First-principles data

When the reaction NH3* → NH2* + H* on Ru(0001) precovered with 1.3 hfac per nm² (1.59 nm² cell, hfac: hexafluoroacetylacetonate) is calculated with harmonic transition-state theory on RPBE//rev-vdW-DF2, the log10 of the forward rate constant in s⁻¹ (200 °C) is -0.7, the log10 of the forward rate constant in s⁻¹ (300 °C) is 1.8, the log10 of the forward rate constant in s⁻¹ (400 °C) is 3.6 and the log10 of the backward rate constant in s⁻¹ (300 °C, per site at unit coverages) is 3.5.